Crystal	Symmetry	Case	Theory	Remark	Result
Pt(111)/amorphous SiO2/Pt(111) stack	-	Pt atom (bonded to 1 Si at 2.29 Å and 9 Pt at 2.69 to 3.01 Å; 0.3 Å outside the electrode's outer plane) in a stack	r2SCAN	one small model of the interface; the stack has a lower, rebuilt form	platinum net charge from Bader partitioning of the ground-state density -0.51 e
amorphous InGaZnO4 generated with a cooling rate of 270 K/ps	-	O atom (bonded to 2 In and 2 Zn; 3.63 Å from the defect) at an O vacancy (charge 0; the missing O was bonded to 2 In, 1 Ga and 1 Zn; nearest metals Ga at 1.5 Å, Zn at 2.2 Å, In at 2.3 Å, In at 2.8 Å and Ga at 3.3 Å)	r2SCAN	such values missed their lab check; a learned potential made the glass	C_Q (e²qQ/h) of ¹⁷O -3.16 MHz; EFG asymmetry parameter η 0.19
Fe-doped, O-deficient tetragonal ZrO2 (P42/nmc) with Fe on 12.5% of cation sites and compensating vacancies on 3.12% of O sites	-	stress-free, one quasi-random Zr28Fe4O62 cell	HSE06	not checked against measurements; the tetragonal cell is distorted, and is tetragonal only on average	mean optical dielectric constant 4.75
bare C54-TiSi2(001)	-	reaction HfCl4 → HfCl3* + Cl* at a full inhibitor layer of butanethiol (bound by BuSH → C4H9S* + H*; 5.1 per nm²), 1.57 nm² cell	rev-vdW-DF2//r²SCAN+rVV10	not checked against measurements; an unconfirmed saddle; the inhibitors move aside, over an unknown barrier; the slab has a lower form	ETS relative to the separated reactants 2.07 eV; Ea from the adsorbed state 2.43 eV; increase in TS energy caused by the inhibitor, relative to the uninhibited surface, each at its best site 5.29 eV
monoclinic hafnium dioxide	No. 14	H_i center, charge -1, C1 symmetry, local vibrational mode: the 2nd highest of 3	r2SCAN	-	harm. freq. 1400 cm^-1; harmonic LVM frequency ω after D-for-H substitution at the defect 1006 cm^-1
pristine Ru(0001)	-	surface Ru atom (bonded to 9 Ru, and to N of the adsorbate; 0.1 Å above the adsorbate-free surface's top heavy atom) beside reacted SiH2(NMe2)2 (split into C4H13N2Si (on Ru) and H (on Ru)), coverage 0.99 per nm²	r²SCAN ΔSCF on r²SCAN+rVV10 geometries	its lab check passed, but had no case like this; other products may be lower	binding energy Eb of the ruthenium 3d5/2 level with respect to the Fermi energy after calibration to one experimental line 279.85 eV; Ru 3d5/2 chemical shift referenced to the substrate's own Ru 3d5/2 line -0.15 eV; initial-state contribution to the substrate-referenced ruthenium 3d5/2 binding-energy shift -0.13 eV; final-state term of ΔEB(Ru 3d5/2) relative to the substrate peak -0.02 eV
reactant complex of the gas-phase reaction MoH2Cp2 + SiCl(OSiH3)3 → MoH2CpCl + Si(OSiH3)3(cyclo[CHCHCHCHCH])	-	singlet; second reactant: a molecular model of a chloride; surface modeled: silica	ωB97X-D3(BJ)	-	interatomic distance R(Mo-C) for the bond cleaved during the reaction 2.22 Å; Mo-C MBO (bond broken on reaction) 2.48; interatomic distance R(Si-Cl) for the bond cleaved during the reaction 2.06 Å; Si-Cl MBO (bond broken on reaction) 1.09; d(Mo–Cl) for the bond formed by the reaction 4.72 Å; Mayer bond order (MBO) of the Mo–Cl bond created during the reaction 0.00
pristine (0001) facet of β-phase Si3N4	-	surface N atom (bonded to 2 Si, and to Ga of the adsorbate; 0.4 Å below the adsorbate-free surface's top heavy atom; one of 3 alike) beside reacted GaMe3 (split into Ga (on N) and 3 × CH3 (on Si)), coverage 0.67 per nm²	r²SCAN on r²SCAN+rVV10 geometries	the surface is metastable, as it has a lower form; other products may be lower	atoms-in-molecules (AIM) charge on N in the ground state -2.04 e; Bader charge of N with the core hole (hole charge included) -1.59 e
an O vacancy holding two H in amorphous In-Zn oxide (In:Zn = 5:1)	-	mean over sites	HISS + transition-state theory with r²SCAN prefactors	a learned potential made the glass; not checked against measurements	log10 of the hop rate (s⁻¹) for the lowest-barrier H jump between metal atoms, charge state 0, 100 °C 3.0; log10 of the hop rate (s⁻¹) for the lowest-barrier H jump between metal atoms, charge state 0, 250 °C 5.9; log10 of the hop rate (s⁻¹) for the lowest-barrier H jump between metal atoms, charge state 0, 400 °C 7.5
nickel monosilicide (NiSi)	No. 62	interstitial Fe diffusion, axes b < a < c	PBEsol on r²SCAN geometries	-	μ(Fe) in the lowest-energy state 0.0 μ_B
amorphous Ga-Zn oxide (Ga:Zn = 1:2)	-	Ga atom (with a share of the trapped electrons; neighbours O at 1.91, 1.98, 2.05 and 2.27 Å; nearest metal Ga at 2.56 Å; 1.57 Å from the defect) at an O vacancy (charge 0; the missing O was bonded to 2 Ga and 1 Zn; nearest metals Ga at 1.6 Å, Ga at 1.6 Å, Zn at 2.9 Å, Zn at 3.4 Å and Zn at 3.4 Å)	r2SCAN	such values missed their lab check; a learned potential made the glass; includes a lasting rearrangement of the glass	⁷¹Ga C_Q -21.2 MHz; EFG asymmetry parameter η 0.76
the reaction CHC(O)CCO* → CHC(C)O* + CO* on Ir(211)	-	-	rev-vdW-DF2	-	transition-state C–C bond length for the bond being broken 1.93 Å; absolute value of the transition-state imaginary frequency, frozen slab 622 cm^-1; Q_ads^TS (Bader, net) -0.70 e; zero-point energy correction to the forward activation energy -0.07 eV
one Ni atom on a perfect, vacancy-free 1T-PtS2 ML sheet (freestanding)	-	-	rev-vdW-DF2 on r²SCAN+rVV10 geometries	the same calculation in r2SCAN+rVV10 missed its lab check	E_ads at the most favorable site, referenced to the isolated atom, positive for binding 3.17 eV
α-cristobalite SiO2(101) with 4.9 Q³ silanols/nm²	-	O atom (in C4H10AlO4; bonded to C and O) of the adsorbed product of the step O-AlMe(OiPr)* + O3 → O-AlMe(OCMe2-OOOH)* (earlier: AlMe2(OiPr) monomer binds at O-H and loses Me as CH4), coverage 0.61 per nm²	r²SCAN ΔSCF on r²SCAN+rVV10 geometries	its lab check passed, but had no case like this; the product may have lower forms	binding energy Eb of the oxygen 1s level with respect to the vacuum level of the surface without adsorbates (calibrated to one measured line) 538.69 eV; O 1s chemical shift referenced to the substrate's own O 1s line 0.72 eV; initial-state contribution to the substrate-referenced oxygen 1s binding-energy shift 1.25 eV; final-state term of ΔEB(O 1s) relative to the substrate peak -0.53 eV
amorphous In-Ga-Zn oxide (In:Ga:Zn = 3:1:2)	-	O atom (bonded to 2 In and 1 Zn; to 2 In and 2 Zn without the defect; 2.21 Å from the defect) at interstitial H (charge +1; as a hydroxyl; nearest metals Zn at 2.3 Å, Zn at 2.5 Å, Zn at 2.5 Å, In at 2.6 Å and In at 2.7 Å)	r2SCAN	not checked against measurements; a learned potential made the glass; without the cell's charged background, about 0.2 eV higher per unit of positive charge; with the core hole its sign may differ	ΔEB(O 1s, initial state) with respect to the pristine-film O average 0.01 eV; initial-state ΔBE(O 1s) vs. the same atom without the defect -0.45 eV
step in which adsorbed CH2CH(CH2)O and adsorbed O react to give adsorbed CH2CH(CH)O and adsorbed OH on Rh(211)	-	-	harmonic transition-state theory on optB88-vdW//rev-vdW-DF2	the same calculation in rev-vdW-DF2 missed its lab check on barriers	log10 of the forward rate constant in s⁻¹ at 200 °C, per site at unit coverages 1.8; log10 of the forward rate constant in s⁻¹ at 300 °C, per site at unit coverages 3.8; log10 of the forward rate constant in s⁻¹ at 400 °C, per site at unit coverages 5.1; log10 of the site-normalized backward rate constant in s⁻¹ at unit coverages, 300 °C 0.0